Computed values

- rupture of the Si–N linkage of Si(NHSiH3)2(OH)-NHSiH3, a molecular model of silicon nitride, by HF together with H3PO4 in aqueous medium, 3 further explicit waters, etchant at 1 mol/L, its parts already together, associative path: LC-ωPBE-D3(BJ)/SMD//B3LYP-D4 (remark: this method missed its lab check) second-intermediate free energy referenced to the free reactants (adduct, 25 °C) -1.3 kJ mol⁻¹
- Si–Si bond rupture in aqueous medium with HF2⁻ as the etching species (silicon represented by the cluster SiH2(OH)–SiH(SiH3)2), 3 further explicit waters, etchant at 1 mol/L, associative path: r2SCAN-D4/SMD//B3LYP-D4 (remark: this method missed its lab check) relative Gibbs energy ΔG of INT2 (bond cleaved, incoming group bound to the central atom, 25 °C, separated reactants as zero) 25.8 kJ mol⁻¹
- aqueous SiF3-OPO(OH)2 + H2O reaction (Si–O cleavage, cluster model of phosphosilicate glass), 3 further explicit waters, in pure water, associative path: r2SCAN-D4/SMD//B3LYP-D4 (remark: this method missed its lab check) second-intermediate free energy referenced to the free reactants (adduct, 25 °C) -51.4 kJ mol⁻¹